Formula	Case	Method	Remark	Result
amorphous oxide of Ga and Zn in the atomic ratio 1:1	Zn atom (bonded to 4 O; 3.66 Å from the defect) at an O vacancy (charge +2; the missing O was bonded to 2 Ga and 2 Zn; nearest metals Ga at 1.8 Å, Ga at 2.0 Å, Zn at 2.1 Å, Zn at 2.6 Å and Zn at 3.4 Å)	r2SCAN	such values missed their lab check; a learned potential made the glass	electric quadrupole interaction constant C_Q(⁶⁷Zn) 40.2 MHz; η_Q 0.28
amorphous In-Zn oxide (In:Zn = 1:5)	Zn atom (bonded to 4 O; 1.90 Å from the defect) at an O vacancy holding one H (charge +1; as H on metal; the missing O was bonded to 4 Zn; nearest metals Zn at 1.9 Å, Zn at 2.0 Å, Zn at 2.1 Å, Zn at 3.1 Å and Zn at 3.1 Å)	HSE06 on r²SCAN geometries	such values missed their lab check; a learned potential made the glass	electric quadrupole interaction constant C_Q(⁶⁷Zn) 17.8 MHz
amorphous oxide of In and Zn in the atomic ratio 1:2	Zn atom (bonded to 4 O; 3.13 Å from the defect) at an O vacancy holding one H (charge +1; as H on metal; the missing O was bonded to 4 Zn; nearest metals Zn at 1.8 Å, Zn at 1.8 Å, Zn at 2.0 Å, Zn at 2.4 Å and Zn at 3.1 Å)	HSE06 on r²SCAN geometries	such values missed their lab check; a learned potential made the glass	electric quadrupole interaction constant C_Q(⁶⁷Zn) 15.2 MHz
amorphous indium gallium zinc oxide with an atomic ratio of In:Ga:Zn = 1:4:1	Zn atom (bonded to 5 O; 3.19 Å from the defect) at an O vacancy holding one H (charge +1; as H on metal; the missing O was bonded to 1 In, 2 Ga and 1 Zn; nearest metals Ga at 1.8 Å, In at 2.3 Å, Ga at 2.8 Å, Zn at 2.9 Å and Zn at 3.2 Å)	r2SCAN	such values missed their lab check; a learned potential made the glass	electric quadrupole interaction constant C_Q(⁶⁷Zn) -16.6 MHz; η_Q 0.27
amorphous oxide of Ga and Zn in the atomic ratio 5:1	Zn atom (bonded to 3 O at 1.88 to 1.92 Å), undefected host, quenched structure no. 4	LAK on r²SCAN geometries	such values missed their lab check; a learned potential made the glass	electric quadrupole interaction constant C_Q(⁶⁷Zn) 50.3 MHz
InGaZnO4 (amorphous, low density, 5.24 g/cm³)	Zn atom (with a share of the trapped electrons; neighbours O at 1.95, 2.00 and 2.27 Å; nearest metal Ga at 2.35 Å; 2.57 Å from the defect) at interstitial H (charge -1; as a hydroxyl; nearest metals Zn at 2.6 Å, In at 2.7 Å, Ga at 3.4 Å, Ga at 3.5 Å and Zn at 3.6 Å)	LAK on r²SCAN geometries	such values missed their lab check; a learned potential made the glass; metals trap two of the electrons, and in HSE06 such forms are almost never as stable as charge +1; includes a lasting rearrangement of the glass	electric quadrupole interaction constant C_Q(⁶⁷Zn) -30.1 MHz; η_Q 0.88
amorphous oxide of In and Zn in the atomic ratio 2:1	Zn atom (bonded to 4 O; 2.37 Å from the defect) at interstitial H (charge -1; as a hydroxyl; nearest metals Zn at 2.4 Å, In at 2.6 Å, In at 2.7 Å, Zn at 2.8 Å and In at 2.9 Å)	HSE06 on r²SCAN geometries	such values missed their lab check; a learned potential made the glass; it may ionize in a larger cell; metals trap two of the electrons, and in HSE06 such forms are almost never as stable as charge +1; includes a lasting rearrangement of the glass	electric quadrupole interaction constant C_Q(⁶⁷Zn) 19.2 MHz
amorphous In-Ga-Zn oxide (In:Ga:Zn = 3:2:1)	Zn atom (bonded to 4 O; 3.56 Å from the defect) at an O vacancy holding one H (charge -1; as H on metal; the missing O was bonded to 2 In and 1 Ga; nearest metals Ga at 1.7 Å, In at 1.8 Å, In at 2.2 Å, Ga at 3.1 Å and Ga at 3.4 Å)	LAK on r²SCAN geometries	such values missed their lab check; a learned potential made the glass; it may ionize in a larger cell; metals trap two of the electrons, and in HSE06 such forms are almost never as stable as charge +1	electric quadrupole interaction constant C_Q(⁶⁷Zn) 25.0 MHz
amorphous In-Zn oxide (In:Zn = 1:3)	Zn atom (bonded to 4 O; 2.68 Å from the defect) at an O vacancy holding two H (charge 0; as two H on metals; the missing O was bonded to 4 Zn; nearest metals Zn at 1.7 Å, Zn at 2.0 Å, Zn at 2.5 Å, Zn at 3.1 Å and Zn at 3.4 Å)	LAK on r²SCAN geometries	such values missed their lab check; a learned potential made the glass; includes a lasting rearrangement of the glass	electric quadrupole interaction constant C_Q(⁶⁷Zn) -20.2 MHz
amorphous Ga-Zn oxide (Ga:Zn = 2:1)	Zn atom (bonded to 4 O at 1.91 to 2.03 Å) (the lower in coupling of 2 such), defect-free, quenched sample 4	LAK on r²SCAN geometries	such values missed their lab check; a learned potential made the glass; the sign means little, as η is near 1	electric quadrupole interaction constant C_Q(⁶⁷Zn) -15.9 MHz
amorphous oxide of Ga and Zn in the atomic ratio 1:5	Zn atom (with a share of the trapped electrons; neighbours O at 1.92 and 2.15 Å; nearest metal Zn at 2.45 Å; 2.73 Å from the defect) at interstitial H (charge -1; as a hydroxyl; nearest metals Ga at 2.4 Å, Zn at 2.6 Å, Zn at 2.7 Å, Zn at 2.8 Å and Zn at 2.8 Å)	HSE06 on r²SCAN geometries	such values missed their lab check; a learned potential made the glass; metals trap two of the electrons, and in HSE06 such forms are almost never as stable as charge +1; includes a lasting rearrangement of the glass; the sign means little, as η is near 1	electric quadrupole interaction constant C_Q(⁶⁷Zn) -40.1 MHz; η_Q 0.92
amorphous indium gallium zinc oxide with an atomic ratio of In:Ga:Zn = 5:1:6	Zn atom (with a share of the trapped electrons; neighbours O at 2.00, 2.24 and 2.26 Å; H at 1.67 Å; nearest metal Zn at 2.46 Å; 1.67 Å from the defect) at an O vacancy with one H 2.7 Å away (charge -1; as H on metal; the missing O was bonded to 1 In and 3 Zn; the metals nearest to the vacant site are Zn at 1.6 Å, Zn at 1.8 Å, In at 2.0 Å, Zn at 2.2 Å and Zn at 3.1 Å)	HSE06 on r²SCAN geometries	such values missed their lab check; a learned potential made the glass; it may ionize in a larger cell; metals trap two of the electrons, and in HSE06 such forms are almost never as stable as charge +1	electric quadrupole interaction constant C_Q(⁶⁷Zn) 10.4 MHz; η_Q 0.61
amorphous indium gallium zinc oxide with an atomic ratio of In:Ga:Zn = 2:1:3	Zn atom (bonded to 4 O; 2.86 Å from the defect) at an O vacancy holding two H (charge +2; as one H on metal and a hydroxyl; the missing O was bonded to 4 In; nearest metals In at 2.2 Å, In at 2.2 Å, In at 2.5 Å, Zn at 3.0 Å and In at 3.1 Å)	HSE06 on r²SCAN geometries	such values missed their lab check; a learned potential made the glass; includes a lasting rearrangement of the glass	electric quadrupole interaction constant C_Q(⁶⁷Zn) 24.3 MHz
amorphous In-Ga-Zn oxide (In:Ga:Zn = 1:1:2)	Zn atom (bonded to 4 O; 3.31 Å from the defect) at an O vacancy (charge 0; the missing O was bonded to 1 In and 2 Zn; nearest metals Zn at 1.6 Å, Zn at 1.6 Å, In at 2.1 Å, Zn at 2.8 Å and In at 3.0 Å)	LAK on r²SCAN geometries	such values missed their lab check; a learned potential made the glass	electric quadrupole interaction constant C_Q(⁶⁷Zn) -25.6 MHz
amorphous In-Ga-Zn oxide (In:Ga:Zn = 1:3:6)	Zn atom (bonded to 3 O; 3.12 Å from the defect) at interstitial H (charge +1; as a hydroxyl; nearest metals Ga at 2.5 Å, Zn at 2.6 Å, In at 3.0 Å, Zn at 3.0 Å and Zn at 3.1 Å)	LAK on r²SCAN geometries	such values missed their lab check; a learned potential made the glass	electric quadrupole interaction constant C_Q(⁶⁷Zn) 61.3 MHz
amorphous oxide of In and Zn in the atomic ratio 1:1	Zn atom (bonded to 4 O; 3.74 Å from the defect) at an O vacancy (charge +2; the missing O was bonded to 1 In and 2 Zn; nearest metals Zn at 2.0 Å, In at 2.1 Å, Zn at 2.4 Å, Zn at 3.4 Å and Zn at 3.4 Å)	LAK on r²SCAN geometries	such values missed their lab check; a learned potential made the glass; includes a lasting rearrangement of the glass	electric quadrupole interaction constant C_Q(⁶⁷Zn) 24.2 MHz
amorphous Ga-Zn oxide (Ga:Zn = 1:2)	Zn atom (bonded to 4 O at 1.90 to 2.06 Å), defect-free, quenched sample 5	LAK on r²SCAN geometries	such values missed their lab check; a learned potential made the glass	electric quadrupole interaction constant C_Q(⁶⁷Zn) 17.7 MHz
amorphous indium gallium zinc oxide with an atomic ratio of In:Ga:Zn = 1:1:4	Zn atom (bonded to 4 O; 3.35 Å from the defect) at an O vacancy with one H 2.1 Å away (charge -1; as H on metal; the missing O was bonded to 1 Ga and 2 Zn; the metals nearest to the vacant site are Ga at 1.5 Å, Zn at 1.6 Å, Zn at 1.9 Å, Ga at 3.3 Å and Zn at 3.4 Å)	r2SCAN	such values missed their lab check; a learned potential made the glass; it may ionize in a larger cell; metals trap two of the electrons, and in HSE06 such forms are almost never as stable as charge +1	electric quadrupole interaction constant C_Q(⁶⁷Zn) -15.8 MHz; η_Q 0.88
amorphous indium gallium zinc oxide with an atomic ratio of In:Ga:Zn = 3:1:1	Zn atom (bonded to 4 O at 1.91 to 2.07 Å), undefected host, quenched structure no. 8	LAK on r²SCAN geometries	such values missed their lab check; a learned potential made the glass	electric quadrupole interaction constant C_Q(⁶⁷Zn) -24.2 MHz
amorphous indium gallium zinc oxide with an atomic ratio of In:Ga:Zn = 2:3:1	Zn atom (bonded to 4 O at 1.89 to 2.30 Å), undefected host, quenched structure no. 5	LAK on r²SCAN geometries	such values missed their lab check; a learned potential made the glass	electric quadrupole interaction constant C_Q(⁶⁷Zn) 32.8 MHz
amorphous indium gallium zinc oxide with an atomic ratio of In:Ga:Zn = 1:3:2	Zn atom (bonded to 5 O; 3.74 Å from the defect) at an O vacancy (charge 0; the missing O was bonded to 2 Ga and 2 Zn; nearest metals Zn at 1.5 Å, Ga at 1.5 Å, Zn at 2.3 Å, Ga at 2.3 Å and Ga at 3.5 Å)	HSE06 on r²SCAN geometries	such values missed their lab check; a learned potential made the glass	electric quadrupole interaction constant C_Q(⁶⁷Zn) 7.1 MHz
amorphous indium gallium zinc oxide with an atomic ratio of In:Ga:Zn = 2:1:2	Zn atom (bonded to 4 O; 3.48 Å from the defect) at an O vacancy holding one H (charge -1; as H on metal; the missing O was bonded to 2 In and 2 Zn; nearest metals In at 2.0 Å, Zn at 2.0 Å, In at 2.1 Å, Zn at 2.3 Å and Ga at 3.4 Å)	LAK on r²SCAN geometries	such values missed their lab check; a learned potential made the glass; it may ionize in a larger cell; metals trap two of the electrons, and in HSE06 such forms are almost never as stable as charge +1	electric quadrupole interaction constant C_Q(⁶⁷Zn) 18.0 MHz